We ran rev-vdW-DF2 on the surface reaction Ru(acac)2(CO)2* -> Ru(acac)(CO)2* + acac* on the (0001) surface of Ru precovered with 5.7 CO per nm² (1.59 nm² cell, acac: acetylacetonate) (remark: a lower path may have been missed; DFT didn't follow the whole path) and found that its Ru–O distance in the transition state, breaking bond is 2.67 Å, its ν‡ (magnitude of the imaginary frequency, fixed slab) is 60 cm^-1, its transition-state net Bader charge of the adsorbate is -0.58 e and its ΔE_ZPE‡ for the forward reaction is 0.03 eV.